Simulation summary

Formula & Space group & Functional & Result \\
\hline
Rh$_{2}$CsAs$_{2}$ & I4/mmm & r²SCAN & plasma energy 3.29 eV; √⟨v_F²⟩ 5.88 ×10⁵ m/s; resistivity–mean free path product (ρλ) 27.3 ×10⁻¹⁶ Ω m²; minimum plasma energy ħω_p 1.35 eV; max. plasma freq. 3.91 eV; resistivity–mean free path product along the best axis 19.3 ×10⁻¹⁶ Ω m² \\
Sn$_{4}$RuSr & I4/mcm & r²SCAN & plasma energy 2.17 eV; √⟨v_F²⟩ 3.87 ×10⁵ m/s; resistivity–mean free path product (ρλ) 45.1 ×10⁻¹⁶ Ω m²; minimum plasma energy ħω_p 1.73 eV; max. plasma freq. 2.85 eV; resistivity–mean free path product along the best axis 26.3 ×10⁻¹⁶ Ω m² \\
RhRu$_{2}$ & Cmcm & r²SCAN & plasma energy 6.62 eV; √⟨v_F²⟩ 5.20 ×10⁵ m/s; resistivity–mean free path product (ρλ) 6.37 ×10⁻¹⁶ Ω m²; minimum plasma energy ħω_p 4.67 eV; max. plasma freq. 7.46 eV; resistivity–mean free path product along the best axis 5.01 ×10⁻¹⁶ Ω m² \\
CuFe$_{4}$Mo & F-43m & r²SCAN & plasma energy 2.69 eV; √⟨v_F²⟩ 3.19 ×10⁵ m/s; resistivity–mean free path product (ρλ) 24.4 ×10⁻¹⁶ Ω m²; spin polarization of the current 27 % \\